Simulation summary

We ran Meep, on r2SCAN+U on IrO5V (C2/c) (gap: HSE06, wavelength: 339, period: 137, width: 41, height: 205) and found that its wire-grid extinction ratio at 339 nm is 24.6 dB and its wire-grid transmittance at 339 nm is 46 %.